DFT results

Crystal & Case & Method & Remark & E$_{ad}$ (negative values indicate attraction to the surface) [eV] \\
\hline
InMe3 adsorbed on α-cristobalite SiO2(101) with 4.9 OCH3 per nm² & coverage 0.61 per nm², intact & r²SCAN+rVV10 & not checked against measurements; at best metastable, as a reacted form is lower in r2SCAN+rVV10 & -0.78 \\